DFT results

(2×1) dimer reconstruction of silicon (100) bearing one chemisorbed hydrogen atom on each dimer atom, reaction Si-H* + SiH3(NSi2H6) → Si-SiH3* + disilazane (ligand exchange on a hydrogen-ended surface), 1.18 nm² supercell
functional: rev-vdW-DF2//r2SCAN+rVV10
remark: not checked against measurements
transition-state energy above the adsorbed reactants: 1.51 eV
E<sub>TS</sub> relative to the separated reactants: 1.02 eV
reverse barrier height measured from the adsorbed product state: 1.16 eV
effective barrier with desorption included (largest climb from any state to a later one along the reaction path): 1.51 eV

amorphous SiO<sub>2</sub> film surface with an areal OH density of 4.1/nm², reaction O-H* + AlMe3 → O-AlMe2* + CH4 (AlMe3 = trimethylaluminium), 1.45 nm² supercell
functional: r2SCAN+rVV10
remark: this method missed its lab check on barriers; one patch of a glass that a learned potential made; the slab has a lower form
ΔE‡ (from the adsorbed state): 0.24 eV
TS energy relative to separated reactants: -0.91 eV

native copper oxide modeled as Cu<sub>2</sub>O(100) with 5.6 bridging OH nm⁻², reaction O-H* + Ru(EtCp)(dmpd) → O-Ru(EtCp)* + Hdmpd (Ru(EtCp)(dmpd) = (2,4-dimethylpentadienyl)(ethylcyclopentadienyl)ruthenium), 1.43 nm² supercell
functional: HSE06-D3(BJ)//r2SCAN+rVV10
remark: r2SCAN+rVV10 missed its lab check on barriers; crowded by its periodic images; the saddle may be that of another motion
ΔE‡ (from the adsorbed state): 1.44 eV

(111) face of germanium capped with chlorine atoms, reaction SiCl2(g) + Cl* → SiCl3* (insertion in a surface bond) at a surface Ge atom, 1.25 nm² surface cell
functional: HSE06-D3(BJ)//r2SCAN+rVV10 with a ωB97M-V cluster correction
remark: not checked against measurements
transition-state energy relative to the adsorbed state: 0.59 eV
transition state energy with respect to the isolated reactants: 0.26 eV
backward reaction barrier: 1.72 eV
overall energy barrier (largest rise from any state to a later one): 0.59 eV

hydroxylated ZrO<sub>2</sub>(-111) in the monoclinic phase, with 4.5 bridging OH/nm², reaction O-H* + Mo(PhEt)2 → O-Mo(PhEt)(PhEt·H)* (Mo(PhEt)2 = bis(ethylbenzene)molybdenum), 1.33 nm² supercell
functional: rev-vdW-DF2//r2SCAN+rVV10
remark: r2SCAN+rVV10 missed its lab check on barriers; a lower path may exist
ΔE‡ (from the adsorbed state): 1.36 eV
TS energy relative to separated reactants: 0.45 eV

clean Co(0001), reaction HfCl4 → HfCl3* + Cl*, 0.84 nm² supercell
functional: r2SCAN+rVV10
remark: this method missed its lab check on barriers
ΔE‡ (from the adsorbed state): 0.13 eV
TS energy relative to separated reactants: -2.07 eV

β-Si3N4(0001) with 6.0 NH2 and 6.0 NH per nm², reaction N-H* + MgCp2 → N-Mg(C5H5)* + CpH (first ligand exchange), 1.50 nm² cell
functional: RPBE//r2SCAN+rVV10
remark: r2SCAN+rVV10 missed its lab check on barriers; a higher saddle may lie on the way
transition-state energy relative to the adsorbed state: 1.28 eV
transition state energy with respect to the isolated reactants: 1.93 eV
reverse reaction barrier relative to the adsorbed product state: 0.48 eV

Si<sub>0.5</sub>Ge<sub>0.5</sub>(100)-2×1 with one H saturating the dangling bond of each dimer atom, etch step (*Ge)2(*GeH)SiH + HF(g) → (*Ge)(*GeH)SiHF + *GeH (HF breaking the Si-Ge back bond), site: Si, initial bonds: H 1.49 Å, Ge 2.38 Å, Ge 2.39 Å, Ge 2.45 Å, bond broken: 2.39 Å, cell area: 1.22 nm²
functional: HSE06-D3(BJ)//r2SCAN+rVV10 with a ωB97M-V cluster correction
remark: r2SCAN+rVV10 missed its lab check on barriers; one random arrangement of the alloy
intrinsic activation barrier (referenced to the adsorbed reactants): 1.75 eV
barrier height relative to the separated reactants: 1.56 eV
ΔE‡_rev: 2.04 eV
overall energy barrier (largest rise from any state to a later one): 1.75 eV

W(110) with 5.3 Cl/nm² on the terrace, etch step *WO2 + *Cl → WO2Cl(g) (the W is an adatom, and takes Cl from the terrace), 1.13 nm² surface cell
functional: r2SCAN+rVV10
remark: not checked against measurements
energy barrier: 0.73 eV
activation energy of the reverse reaction, measured from the adsorbed products: 0.67 eV

clean 2×1 Si(001) with all top-layer sites occupied by phosphorus, reaction 2 P (top layer) → P2(g) + a dimer vacancy (desorption of a group V dimer) at the two atoms of one dimer (bare P and bare P), 2.36 nm² surface cell
functional: RPBE//r2SCAN+rVV10
remark: not checked against measurements; for the first to leave a perfect terrace; no saddle was found
activation energy E<sub>a</sub>: 5.02 eV

a-Al<sub>2</sub>O<sub>3</sub> with 7.2 F/nm², ligand transfer F* + Sn(acac)2 → acac* + SnF(acac), which hands acac to a top Al atom (originally bonded to 2 O and 2 F), 1.11 nm² surface cell
functional: ωB97M-V//r2SCAN+rVV10
remark: r2SCAN+rVV10 missed its lab check on barriers; a higher saddle may lie on the way; one patch of a glass that a learned potential made; the surface is metastable, as it has a lower form
ΔE‡ relative to the adsorbed state: 0.72 eV
TS energy relative to separated reactants: -1.46 eV
activation energy of the reverse reaction, measured from the adsorbed products: 0.97 eV
overall activation energy with desorption included, taken as the largest climb from any state to a later one: 1.68 eV

clean monoclinic HfO<sub>2</sub>(001) surface, etch step Br2(g) → Br (on 1 Hf and 1 O) + Br (on 2 Hf) (Br2 breaking its Br-Br bond), 1.06 nm² surface cell
functional: HSE06-D3(BJ)//r2SCAN+rVV10
remark: not checked against measurements; a higher saddle may lie on the way; the saddle covers only a later part of the step; the surface is metastable, as it has a lower form
ΔE‡ relative to the adsorbed state: 0.37 eV
TS energy relative to separated reactants: -1.24 eV